Calculated properties

Ca(NH2)2 [C2/m]
functional: r²SCAN+rVV10
magnetization M: 0.00 Bohr magnetons per atom